Calculated properties

rev-vdW-DF2 run on elementary step AlI₃(ads) + CuI(ads) → AlI₄(ads) + Cu(ads) on θ-CuAl₂(101) (Al/Cu termination) (remark: further bonds break past the saddle) finished: dTS(Cu-I), breaking bond = 4.20 Å, dTS(Al-I), forming bond = 3.23 Å, magnitude of the TS imaginary frequency with the slab atoms held fixed = 34 cm⁻¹, net charge on the adsorbate at the saddle point (Bader partitioning) = -2.24 e, zero-point energy correction to the forward activation energy = -0.01 eV